Simulation summary

r2SCAN+U and HSE06 gives the lead manganese chromium oxide Pb2Mn2CrO9 (P-1) a wavenumber of the most intense infrared band of 470 cm⁻¹, a highest infrared intensity among the vibrational modes of 1466 km/mol, a ΣI_IR of 12324 km/mol and a highest infrared-active longitudinal optical mode frequency of 977 cm⁻¹.
r2SCAN predicts that Sr3Ga3NbSi2O14 (P321) has a wavenumber of the most intense infrared band of 592 cm⁻¹, a highest infrared intensity among the vibrational modes of 2512 km/mol, a ΣI_IR of 17458 km/mol and a highest infrared-active longitudinal optical mode frequency of 1034 cm⁻¹.